Computed values

Task: estimate the transition-state theory on optB88-vdW//r2SCAN+rVV10 result for tricarbonyl(trimethylenemethane)ruthenium adsorbed on a full inhibitor layer of (dimethylamino)dimethyl(3,3,3-trifluoropropyl)silane (bound by SiMe2(C2H4CF3)(NMe2) + H* → SiC5H10F3* + C2H7N; 0.7 per nm²) on methylated amorphous SiO2 (a model of SiOCH), with 2.8 Si-CH3 and 1.4 OH per nm² (1.45 nm² cell) (remark: not checked against measurements; one patch of a glass that a learned potential made; the slab may have a lower form; with estimated vibrations).
Answer: Arrhenius activation energy for molecular desorption (250 °C) 0.67 eV, log10 of the first-order rate constant for molecular desorption in s⁻¹ at 150 °C 9.6, log10 of the first-order rate constant for molecular desorption in s⁻¹ at 250 °C 11.1 and log10 of the first-order rate constant for molecular desorption in s⁻¹ at 350 °C 12.1

Task: estimate the ωB97X-D3(BJ) result for the transition state of the gas-phase reaction Ru(cymene) + Si(OH)4 → RuH(OSi(OH)3)(cymene) (singlet path; second reactant: a molecular model of a silanol, in a model with no Si-H; surface modeled: silica; cymene: p-cymene) (remark: another of the model's groups binds in the highest saddle, which may lie too low).
Answer: r_H–O (breaking bond) 1.18 Å, Mayer bond index of the breaking H···O bond 0.48, d(Ru–H) of the forming bond 1.73 Å, Mayer bond order (MBO) of the Ru–H bond being formed 0.48, d(Ru–O) of the forming bond 2.25 Å and Mayer bond order (MBO) of the Ru–O bond being formed 0.27

Q: What does LAK + Boltzmann transport with a constant relaxation time give for tetragonal Mg4BaGe3 (P4/mmm, tetragonal) (r2SCAN structure) (remark: the same calculation in r2SCAN missed its lab check on Hall coefficients for a constant mean free path; its Fermi surface is small, so slight doping could change this greatly; the mean Hall coefficient's sign depends on the scattering that is assumed)?
A: The initial slope dρ_H/dB of the ordinary Hall resistivity for B ∥ a at 295 K (negative if electron-like) is 34.5 ×10⁻¹⁰ m³/C, the ordinary part of the weak-field Hall coefficient at 295 K for H//c (RH < 0 if electron-like) is -451 ×10⁻¹⁰ m³/C and the directional mean of the ordinary Hall coefficient for ωcτ ≪ 1 at 295 K (RH < 0 for electrons) is -127 ×10⁻¹⁰ m³/C.

Q: What does r2SCAN on HSE06 geometries give for the (In_Si–Zn_Si) defect complex in Si (charge 0, spin 1/2, about Cs symmetry, nucleus: Si with 1 Zn at 2.32 Å and 3 Si at 2.33 to 2.36 Å, 4.07 Å from the atom with the most spin) (remark: the cell is far too small for this state; rough, as it's sensitive to the k-mesh; the isotropic part lacks core polarization)?
A: The isotropic HFCC of ²⁹Si is 7.42 MHz and the b(²⁹Si) (A∥ = a + 2b) is -1.18 MHz.